Al$_4$InP$_4$As [I-4, no. 82]; TASK (remark: doubtful); electron effective mass: 0.33 mₑ
intermetallic BaHgBi [P6$_3$/mmc, no. 194]; DFT (PBEsol); ρ: 9.004 g/cm3; average nearest-neighbor distance: 3.267 Å; unit cell dimension a: 5.287 Å; cell length c: 8.334 Å; ⟨d⟩ from the Hg site to its 3 NNs: 3.052 Å
intermetallic W$_2$CoAl$_3$ [R-3m, no. 166], under biaxial strain of +1.5% in the (0001) plane; r2SCAN meta-GGA; unit cell dimension a: 5.056 Å; cell length c: 11.26 Å; ρ: 10.15 g/cm3; average nearest-neighbor distance: 2.475 Å; shortest W nearest-neighbour distance: 2.672 Å; longest W bond length in the first coordination shell: 3.112 Å
Ru$_4$Zr$_2$HfGe$_2$Si$_2$ [Immm, no. 71]; PBEsol+DMFT; maximum dynamically screened moment of a d shell in the paramagnetic state: 0.086 μ_B; largest instantaneous d-shell magnetic moment: 1.474 μ_B; m*/m$_{band}$: 1.107